First-principles data

HfZrO4 (Pc), La on Zr's site next to Y on Zr's site, polar orthorhombic phase, Hf and Zr in alternate (001) planes, charge 0, atom: Y with 8 O at 2.11 to 3.06 Å, part of the defect by HSE06 ΔSCF on r2SCAN geometries (remark: such values missed their lab check, which had only other elements) → Y 3d XPS chemical shift vs. Y on the Hf site (q = -1) 0.33 eV
hexagonal La2O3 (P-3m1, #164), Hf incorporated on the La sublattice adjacent to Y incorporated on the La sublattice, charge +1, on the O site with 4 La at 2.37 to 2.45 Å, atom: Y with 7 O at 2.24 to 2.60 Å, part of the defect by HSE06 ΔSCF on r2SCAN geometries (remark: such values missed their lab check, which had only other elements) → Y 3d XPS chemical shift vs. Y on the La site (q = 0) -0.10 eV
baddeleyite-type HfO2, Y incorporated on the Hf sublattice adjacent to Zr incorporated on the Hf sublattice, charge -1, atom: Y with 7 O at 2.17 to 2.35 Å, part of the defect by r2SCAN ΔSCF (remark: such values missed their lab check, which had only other elements) → Y 3d XPS chemical shift vs. Y on the Hf site (q = -1) 0.03 eV, initial-state term of ΔEB(Y 3d) (reference: Y on the Hf site, defect charge -1) 0.04 eV, Y 3d XPS shift due to final-state effects (referenced to yttrium substituting for hafnium in the -1 charge state) -0.01 eV